Task: estimate the PBEsol on r2SCAN geometries result for Ca dissolved in purple plague (Fm-3m, no. 225) (rich limits set by the pure elements or spontaneous vacancies, ignoring other compounds) (remark: the same calculation in r2SCAN missed its lab check; may not be converged with the cell's size; this route is in doubt).
Answer: activation energy for Al-vacancy-mediated diffusion at equilibrium under Au-rich conditions, referenced to the most stable site 1.70 eV and equilibrium activation energy Q for diffusion via Al vacancies in the Al-rich limit, measured from its lowest-energy site 2.38 eV

Q: What does r2SCAN give for Y dissolved in rhodium aluminide (Pm-3m, no. 221) (rich limits set by the pure elements or spontaneous vacancies, ignoring other compounds) (remark: this method missed its lab check; this route is in doubt)?
A: The activation energy for Al-vacancy-mediated diffusion at equilibrium under Rh-rich conditions, referenced to the most stable site is 1.92 eV and the equilibrium activation energy Q for diffusion via Al vacancies in the Al-rich limit, measured from its lowest-energy site is 3.70 eV.

Task: estimate the PBEsol on r2SCAN geometries result for K dissolved in titanium trialuminide (I4/mmm, no. 139) (rich limits set by the pure elements or spontaneous vacancies, ignoring other compounds) (remark: the same calculation in r2SCAN missed its lab check).
Answer: activation energy for Al-vacancy-mediated diffusion at equilibrium under Ti-rich conditions, referenced to the most stable site 2.80 eV and equilibrium activation energy Q for diffusion via Al vacancies in the Al-rich limit, measured from its lowest-energy site 4.61 eV

Task: estimate the optB86b-vdW on r2SCAN geometries result for Os dissolved in Al3Ni2 (P-3m1, no. 164) (rich limits set by the pure elements or spontaneous vacancies, ignoring other compounds) (remark: the same calculation in r2SCAN missed its lab check; this route is in doubt).
Answer: activation energy for Al-vacancy-mediated diffusion at equilibrium under Ni-rich conditions, referenced to the most stable site 3.33 eV and equilibrium activation energy Q for diffusion via Al vacancies in the Al-rich limit, measured from its lowest-energy site 6.93 eV

Q: What does optB86b-vdW on r2SCAN geometries give for Cu dissolved in AlSc (Pm-3m, no. 221) (rich limits set by the pure elements or spontaneous vacancies, ignoring other compounds) (remark: the same calculation in r2SCAN missed its lab check; this route is in doubt)?
A: The activation energy for Al-vacancy-mediated diffusion at equilibrium under Sc-rich conditions, referenced to the most stable site is 3.06 eV and the equilibrium activation energy Q for diffusion via Al vacancies in the Al-rich limit, measured from its lowest-energy site is 4.51 eV.

Task: estimate the optB86b-vdW on r2SCAN geometries result for Bi dissolved in ruthenium aluminide (Pm-3m, no. 221) (rich limits set by the pure elements or spontaneous vacancies, ignoring other compounds) (remark: the same calculation in r2SCAN missed its lab check; this route is in doubt).
Answer: activation energy for Al-vacancy-mediated diffusion at equilibrium under Ru-rich conditions, referenced to the most stable site 5.11 eV and equilibrium activation energy Q for diffusion via Al vacancies in the Al-rich limit, measured from its lowest-energy site 7.85 eV

Task: estimate the r2SCAN result for Ru dissolved in niobium trialuminide (I4/mmm, no. 139) (rich limits set by the pure elements or spontaneous vacancies, ignoring other compounds) (remark: this method missed its lab check; this route is in doubt).
Answer: activation energy for Al-vacancy-mediated diffusion at equilibrium under Nb-rich conditions, referenced to the most stable site 2.87 eV and equilibrium activation energy Q for diffusion via Al vacancies in the Al-rich limit, measured from its lowest-energy site 6.08 eV

Q: What does optB86b-vdW on r2SCAN geometries give for Sb dissolved in platinum dialuminide (Fm-3m, no. 225) (rich limits set by the pure elements or spontaneous vacancies, ignoring other compounds) (remark: the same calculation in r2SCAN missed its lab check)?
A: The activation energy for Al-vacancy-mediated diffusion at equilibrium under Pt-rich conditions, referenced to the most stable site is 1.86 eV and the equilibrium activation energy Q for diffusion via Al vacancies in the Al-rich limit, measured from its lowest-energy site is 4.46 eV.